| crystal | symmetry | method | remark | enthalpy of formation [eV atom⁻¹] |
|---|---|---|---|---|
| monoclinic PbCu<sub>2</sub>O<sub>2</sub> | C2/c | SCAN | doubtful: it includes the strain energy of another functional's geometry | -0.8 |